Calculated properties

formula	space group	case	theory	remark	result
YN	Fm-3m	on the lattice of LuN	rev-vdW-DF2	-	DOS near EF (about ±0.2 eV) 0.027 states/eV per atom
InBNP	P3m1	-	rev-vdW-DF2	-	DOS near EF (about ±0.2 eV) 0.223 states/eV per atom; ⟨vF⟩ 9.028 10⁵ m/s
HfTi₄N₅	R3̄m	+1% equibiaxial strain in (0001)	GGA-PBEsol	-	DOS near EF (about ±0.2 eV) 0.414 states/eV per atom; total energy per atom referenced to zero strain 2.998 meV per atom; mean in-plane stress σ∥ (positive = tensile) 5.173 GPa
In₃GaN₃As	Pm	-3.6% strain along the [100] axis, no transverse cell relaxation	r²SCAN	-	DOS near EF (about ±0.2 eV) 0.091 states/eV per atom; total energy per atom referenced to zero strain 16.70 meV per atom; tension-positive uniaxial stress -8.587 GPa
TiPdSi2	P21/m	-	optB88-vdW	-	DOS near EF (about ±0.2 eV) 0.357 states/eV per atom
MgCu₄Sn	F4̄3m	uniaxial [110] strain of +0.75%	GGA-PBE	doubtful	DOS near EF (about ±0.2 eV) 0.152 states/eV per atom
In₃PSb₂	I4/mmm	3 GPa	GGA-PBEsol	-	DOS near EF (about ±0.2 eV) 0.558 states/eV per atom
LuTiSeO₆	P312	-	GGA-PBE	-	DOS near EF (about ±0.2 eV) 0.503 states/eV per atom
SnGe₄Pb	P3m1	-	GGA-PBEsol	-	DOS near EF (about ±0.2 eV) 0.128 states/eV per atom
Cd₂AsCl	R3̄m	-	GGA-PBEsol	-	DOS near EF (about ±0.2 eV) 0.212 states/eV per atom; ⟨vF⟩ 5.678 10⁵ m/s
PdAu	R3̄m	(0001) biaxial strain, ε∥ = +2.4%, ε⊥ = 0	r²SCAN	-	DOS near EF (about ±0.2 eV) 0.596 states/eV per atom; ⟨vF⟩ 5.221 10⁵ m/s; total energy per atom referenced to zero strain 19.64 meV per atom; mean in-plane stress σ∥ (positive = tensile) 7.485 GPa
ScTaO2	Pnnm	+1% biaxial strain in the (100) plane	GGA-PBEsol	-	DOS near EF (about ±0.2 eV) 0.299 states/eV per atom; total energy per atom referenced to zero strain 3.012 meV per atom; mean in-plane stress σ∥ (positive = tensile) 5.132 GPa
GaAlNSb	R3m	-	rVV10	-	DOS near EF (about ±0.2 eV) 0.254 states/eV per atom
Be5Hf	P6/mmm	+4.5% shear strain between [1-100] and [0001]	GGA-PBEsol	-	DOS near EF (about ±0.2 eV) 0.227 states/eV per atom; total energy per atom referenced to zero strain 11.02 meV per atom; shear stress τ 8.120 GPa
Au₃In	Pm3̄m	-	r²SCAN	-	DOS near EF (about ±0.2 eV) 0.298 states/eV per atom; ⟨vF⟩ 12.48 10⁵ m/s
Cd2Sn2Se3S	I4/mmm	at 1 GPa	DFT-LDA	-	DOS near EF (about ±0.2 eV) 0.195 states/eV per atom